## an O vacancy with added F near the interface of amorphous Al2O3 on amorphous SiO2, 0.5 Å into the amorphous Al2O3 from interface 2
TASK results
remark: one site in one model; the same calculation in HSE06 missed its lab check
transition level above valence band of amorphous Al2O3 (+1/-1): 4.40 eV